Computed values

ZrO2(-111) (monoclinic, hydroxylated, bridging OH at 4.5 nm⁻²), Si atom (bonded to H and 3 Cl, and to 2 O of the surface) of intact adsorbed SiHCl3, surface coverage 0.75 nm⁻²; PBEsol ΔSCF on r2SCAN+rVV10 geometries (remark: not checked against measurements; at best metastable, as a reacted form is lower; a bond of the surface opens); core-level Si 2p3/2 binding-energy shift (relative to Si bonded to H and 3 Cl in gaseous SiHCl3) -2.73 eV
hydroxylated (-111) face of monoclinic-phase HfO2 bearing 2.3 terminal and 2.3 bridging OH groups per square nanometer, Si atom (in H3OSi; bonded to 2 H and O, and to 2 O of the surface) of the adsorbed product of the step O-SiH2(NEt2)* + H2O → O-SiH2(OH)* + HNEt2 (earlier: SiH2(NEt2)2 binds at O-H and loses NEt2 as HNEt2), surface coverage 0.76 nm⁻²; r2SCAN ΔSCF on r2SCAN+rVV10 geometries (remark: not checked against measurements; the product may have lower forms); core-level Si 2p3/2 binding-energy shift (relative to Si bonded to 2 H and 2 N in gaseous SiH2(NEt2)2) 0.53 eV; initial-state part of the Si 2p3/2 shift (relative to Si bonded to 2 H and 2 N in gaseous SiH2(NEt2)2) 1.55 eV; final-state (screening) part of the Si 2p3/2 shift (relative to Si bonded to 2 H and 2 N in gaseous SiH2(NEt2)2) -1.02 eV